Task: estimate the RPBE//rev-vdW-DF2 result for the surface reaction Mo((CH3)3CN)2(N(CH3)2)2* -> Mo((CH3)3CN)2(N(CH3)2)* + N(CH3)2* on NH/Mo(321) at 9.0 NH per nm² (surface cell area 1.67 nm²) (remark: the layer rearranges into a higher form than its reference, and a lower one may exist; the search may have missed a lower arrangement of the layer).
Answer: energy of the transition state less that on the clean surface, both relative to the gas 1.51 eV

Task: estimate the r²SCAN+rVV10//rev-vdW-DF2 result for the reaction AlH3(N(CH3)3)* → AlH2(N(CH3)3)* + H* on Al-terminated Al3Ti(110) precovered with 15.0 F per nm² (surface cell area 1.4 nm²) (remark: the same calculation in rev-vdW-DF2 missed its lab check on clean surfaces' barriers; the layer has a lower arrangement that the search missed; the barrier may be far too high, as the path may not begin at the reactant's lowest pose; the surface itself rearranges; counts from the reactant's rearranged layer; the top may be too high, as its layer is in a higher form than the reactant's; may include a further rebuilding of the surface; it binds differently on the clean surface).
Answer: energy of the transition state less that on the clean surface, both relative to the gas 1.85 eV

Task: estimate the rev-vdW-DF2 result for the transfer of one bromine atom from ScBr3* to the surface, leaving ScBr2*, on Al3Sc(111) (Al/Sc-terminated, 8.6 preadsorbed CH3/nm²) (surface cell area 1.16 nm²) (remark: this method missed its lab check on clean surfaces' barriers; the barrier may be too high, as the path starts above the reactants' lowest state; the saddle has no imaginary mode on a rigid slab; it binds differently on the clean surface).
Answer: energy of the transition state less that on the clean surface, both relative to the gas 2.69 eV

Task: estimate the r²SCAN+rVV10//rev-vdW-DF2 result for the dissociation RuF5* → RuF4* + F* on the mixed Ru/Si-terminated RuSi(110) surface (CsCl structure) precovered with 16.5 Ru atoms per nm² (surface cell area 0.97 nm²) (remark: the same calculation in rev-vdW-DF2 missed its lab check on clean surfaces' barriers; the clean surface's value is doubtful).
Answer: energy of the transition state less that on the clean surface, both relative to the gas -1.69 eV

Q: What does r²SCAN+rVV10//rev-vdW-DF2 give for the decomposition of surface-bound TaBr5 to surface-bound TaBr4 and Br on Al-terminated Al3Ta(110) bearing an Br precoverage of 7.2 per nm² (surface cell area 1.4 nm²) (remark: the same calculation in rev-vdW-DF2 missed its lab check on clean surfaces' barriers; the layer has a lower arrangement that the search missed; the surface itself rearranges; the layer rearranges into a higher form than its reference, and a lower one may exist; may include a further rebuilding of the surface; only an estimate, as no saddle converged; it binds differently on the clean surface)?
A: The energy of the transition state less that on the clean surface, both relative to the gas is 2.86 eV.

Q: What does rev-vdW-DF2 give for the reaction Ru(dmbd)(CO)3* + O* → Ru(CH3C(CH)C(CH2)CH3)(CO)3* + OH* on Ru(10-15) precovered with 5.9 O per nm² (1.69 nm² cell, dmbd: 2,3-dimethylbutadiene) (remark: this method missed its lab check on clean surfaces' barriers; the layer rearranges into a higher form than its reference, and a lower one may exist; the search may have missed a lower arrangement of the layer; the clean surface was searched harder than the layer; only an estimate, as no saddle converged; it binds differently on the clean surface; the clean surface's cell may differ in width)?
A: The energy of the transition state less that on the clean surface, both relative to the gas is 2.55 eV.

Task: estimate the rev-vdW-DF2 result for the TiBr4* + H* → TiBr3* + HBr* step on Si-terminated TiSi2(111) in the C54 structure at 17.6 nm⁻² H precoverage (surface cell area 1.36 nm²) (remark: this method missed its lab check on clean surfaces' barriers; the layer has a lower arrangement that the search missed; the barrier may be too high, as the path starts above the reactants' lowest state; the surface itself rearranges; the layer rearranges into a higher form than its reference, and a lower one may exist; the search may have missed a lower arrangement of the layer; may include a further rebuilding of the surface; the path's real top is probably higher; only an estimate, as no saddle converged; it binds differently on the clean surface).
Answer: energy of the transition state less that on the clean surface, both relative to the gas 1.48 eV

Q: What does optB88-vdW//rev-vdW-DF2 give for SiCl4* dissociation to SiCl3* and Cl* on the Co/Si-terminated CoSi(100) surface with 13.7 preadsorbed Si atoms per nm² (surface cell area 1.17 nm²) (remark: the same calculation in rev-vdW-DF2 missed its lab check on clean surfaces' barriers; the saddle is mainly another motion than the bond's breaking; it binds differently on the clean surface)?
A: The energy of the transition state less that on the clean surface, both relative to the gas is 0.17 eV.